First-principles data

## gas-phase dissociation IrMe(CO)3⁺ → Ir(CO)3 + CH3⁺
ωB97M-V//ωB97X-D3(BJ) results
remark: not checked against measurements
dissociation energy at 0 K: 4.36 eV